Computed values

At the r2SCAN meta-GGA level, Ni$_{5}$Al (space group #189) shows a maximum ρλ over the transport axes of 8.82 ×10⁻¹⁶ Ω m² and a current spin polarization of 56 %. According to r2SCAN meta-GGA, Y6SnSe2S3 (space group C2/m) has a maximum ρλ over the transport axes of 40.8 ×10⁻¹⁶ Ω m². At the r2SCAN meta-GGA level, CaCr$_{4}$C$_{4}$ (space group #87) shows a maximum ρλ over the transport axes of 29.6 ×10⁻¹⁶ Ω m² and a current spin polarization of -8 %. At the r2SCAN meta-GGA level, La$_{2}$Pt$_{2}$Au (space group #127) shows a maximum ρλ over the transport axes of 18.5 ×10⁻¹⁶ Ω m². At the r2SCAN meta-GGA level, Pd3AuZn8 (space group C2/m) shows a maximum ρλ over the transport axes of 14.3 ×10⁻¹⁶ Ω m². According to r2SCAN meta-GGA, Zr$_{4}$FeRu$_{3}$ (space group #123) has a maximum ρλ over the transport axes of 36.4 ×10⁻¹⁶ Ω m². According to r2SCAN meta-GGA, CrPd$_{14}$Te (space group #123) has a maximum ρλ over the transport axes of 13.2 ×10⁻¹⁶ Ω m² and a current spin polarization of 4 %. According to r2SCAN meta-GGA, Ti$_{2}$VPd (space group #123) has a maximum ρλ over the transport axes of 20.6 ×10⁻¹⁶ Ω m². At the r2SCAN meta-GGA level, Pt$_{2}$Zn$_{2}$Ga (space group #164) shows a maximum ρλ over the transport axes of 12.5 ×10⁻¹⁶ Ω m². At the r²SCAN+rVV10 level, La$_{8}$SiSb$_{5}$ (space group #82) shows a maximum ρλ over the transport axes of 38.8 ×10⁻¹⁶ Ω m². According to r2SCAN meta-GGA, WMo (space group #8) has a maximum ρλ over the transport axes of 8.31 ×10⁻¹⁶ Ω m². According to r2SCAN meta-GGA, SrRh$_{6}$P$_{4}$ (space group #187) has a maximum ρλ over the transport axes of 19.3 ×10⁻¹⁶ Ω m². At the r2SCAN meta-GGA level, Sr$_{2}$Pd$_{4}$Ge$_{3}$Sb (space group #115) shows a maximum ρλ over the transport axes of 48.9 ×10⁻¹⁶ Ω m². At the r²SCAN+rVV10 level, V$_{3}$S$_{2}$ (space group #139) shows a maximum ρλ over the transport axes of 105 ×10⁻¹⁶ Ω m². According to r2SCAN meta-GGA, Mg5Sn3 (space group Cmmm) has a maximum ρλ over the transport axes of 26.7 ×10⁻¹⁶ Ω m². At the r2SCAN meta-GGA level, Ca$_{2}$Pt$_{3}$CuGa$_{4}$ (space group #115) shows a maximum ρλ over the transport axes of 25.3 ×10⁻¹⁶ Ω m².